DFT (LDA) gives Cd substituting for Ir in K2NaIrH6 in Fm-3m (1 in 4) a total spin moment ms of the cell of 1 μ_B and a maximum site-projected spin moment of 0.079 μ_B.
DFT (LDA) predicts that a Pd dopant on a Ni site in Ca2NiN2 in I4/mmm, tetragonal (1 out of 6) (remark: doubtful: the moment doesn't fit the electron count, so bands are partly filled on this k-mesh) has a total spin moment ms of the cell of 2.106 μ_B and a maximum site-projected spin moment of 0.853 μ_B.
DFT-r2SCAN predicts that a neutral interstitial F atom in MnZn2WO6 in R3, rhombohedral (periodic cell with 40 atoms) (remark: not the ground state) has a total spin moment ms of the cell of 19 μ_B and a maximum site-projected spin moment of 4.297 μ_B.
r2SCAN+rVV10 gives a Br dopant on a Mg site in MgC2 in P42/mnm, tetragonal (1 out of 16) a total spin moment ms of the cell of 1 μ_B and a maximum site-projected spin moment of 0.309 μ_B.
DFT-PBEsol predicts that a Co dopant on a Ti site in TiO2-II in Pbcn, orthorhombic (1 out of 8) has a total spin moment ms of the cell of 1 μ_B and a maximum site-projected spin moment of 0.656 μ_B.
DFT-PBEsol gives a Mn dopant on a Si site in Mg2SiO4 in Fd-3m, cubic (1 out of 8) a total spin moment ms of the cell of 3 μ_B and a maximum site-projected spin moment of 2.348 μ_B.
DFT-r2SCAN gives Cd substituting for In (site 3 of 3) in In3Ga3AlP7 in R3m (1 in 9) (remark: doubtful: the moment doesn't fit the electron count, so bands are partly filled on this k-mesh) a total spin moment ms of the cell of 0.547 μ_B and a maximum site-projected spin moment of 0.058 μ_B.
AK13 gives a neutral interstitial H atom in K2RuO2F4 in C2/m, monoclinic (periodic cell with 36 atoms) a total spin moment ms of the cell of 0.999 μ_B and a maximum site-projected spin moment of 0.642 μ_B.
DFT-PBEsol predicts that a neutral Pd vacancy (site 3 of 5) in ScVPd14 in P4/mmm, tetragonal (periodic cell with 32 atoms) (remark: doubtful) has a total spin moment ms of the cell of 1.48 μ_B.
WC predicts that a Se dopant on a Br site (4-fold site) in RbCu2Br3 in Cmcm, orthorhombic (1 out of 12) has a total spin moment ms of the cell of 0.990 μ_B and a maximum site-projected spin moment of 0.200 μ_B.
BEEF-vdW predicts that a Fe dopant on a Co site in HfTiMoCo in F-43m, cubic (1 out of 8) (remark: doubtful) has a total spin moment ms of the cell of 2.677 μ_B.
TASK predicts that an Al dopant on a Li site in ferroelectric LiTaO3 (1 out of 8) (remark: doubtful) has a total spin moment ms of the cell of 2.004 μ_B.
DFT-r2SCAN gives a Mo dopant on a Ti site in 1T-TiS2 (1 out of 9) a total spin moment ms of the cell of 2.025 μ_B and a maximum site-projected spin moment of 1.235 μ_B.
r2SCAN+rVV10 predicts that a Fe dopant on a Mn site in Li2MnSiO4 in Pmn21, orthorhombic (1 out of 4) has a total spin moment ms of the cell of 19 μ_B and a maximum site-projected spin moment of 4.219 μ_B.
optPBE-vdW gives a neutral N vacancy (next to 2 Ta) in La2TaN3O in Immm (35-atom cell) (remark: doubtful) a total spin moment ms of the cell of 0.006 μ_B and a maximum site-projected spin moment of 0.001 μ_B.
DFT-r2SCAN gives a neutral S vacancy in BaSO4 in Pnma (48-atom cell) a total spin moment ms of the cell of 6 μ_B and a maximum site-projected spin moment of 1.529 μ_B.
HLE17 gives a Eu dopant on a Gd site in M-GdTaO4 (1 out of 4) a total spin moment ms of the cell of 27 μ_B and a maximum site-projected spin moment of 6.662 μ_B.
BEEF-vdW gives a C dopant on an O site (site 5 of 5) in Y2GeO5 in C2/c, monoclinic (1 out of 20) a total spin moment ms of the cell of 2 μ_B and a maximum site-projected spin moment of 0.783 μ_B.
DFT-PBEsol predicts that In substituting for Pb (site 1 of 2) in NaScPb2O6 in R3 (1 in 6) has a total spin moment ms of the cell of 1 μ_B and a maximum site-projected spin moment of 0.269 μ_B.
DFT-r2SCAN predicts that a neutral Ga interstitial in InGa2Al3P6 in P-4m2, tetragonal (periodic cell with 24 atoms) (remark: doubtful) has a total spin moment ms of the cell of 0.250 μ_B and a maximum site-projected spin moment of 0.032 μ_B.
DFT (LDA) gives a Bi dopant on a Cd site in Cu2CdSiS4 in I-42m, tetragonal (1 out of 5) a total spin moment ms of the cell of 1 μ_B and a maximum site-projected spin moment of 0.218 μ_B.
SOGGA11 gives a neutral I vacancy (1-fold site) in MnI4 in P-1, triclinic (periodic cell with 30 atoms) a total spin moment ms of the cell of 19 μ_B and a maximum site-projected spin moment of 3.682 μ_B.
SCAN predicts that a Cl dopant on an O site (site 2 of 3) in ZrMoO5 in C2/c, monoclinic (1 out of 20) has a total spin moment ms of the cell of 1 μ_B and a maximum site-projected spin moment of 0.742 μ_B.
vdW-DF-C09 predicts that a P dopant on an O site in RbAgO2 in Cmcm, orthorhombic (1 out of 16) has a total spin moment ms of the cell of 1 μ_B and a maximum site-projected spin moment of 0.677 μ_B.